First-principles data

[PET-OMat-S (machine-learned potential)] monoclinic Ni3Sn2Sb2 [No. 12]: lowest optical phonon at the zone centre (negative if imaginary) = 84.33 cm⁻¹
[PBE+D3(BJ)] 1T-Nb2CS2, 2D slab, layer count 1: work function = 5.57 eV
[PBEsol+D3] orthorhombic In2PBr [No. 31], 2D slab, 2 layers thick (remark: doubtful: the k-points may have missed a band edge, or a crossing of bands): computed band gap = 0.31 eV
[GGA-PBE] orthorhombic CoZn4O5 [No. 71]: formation energy = -1.13 eV/atom
[GGA-PBEsol] CdIn2O4 [Imma]: lattice constant a = 6.377 Å, lattice constant b = 6.576 Å, lattice constant c = 9.236 Å
[GGA-PBEsol] TiNiSi [F-43m]: hole mass (harmonic mean over directions) = 1.125 m_e
[r²SCAN] Yb4SeS3 [Pm-3m]: formation energy = -2.41 eV/atom
[r2SCAN+D4] CdCl2-type cadmium(II) bromide [No. 166], 2D slab, layer count 1: electron affinity = 3.67 eV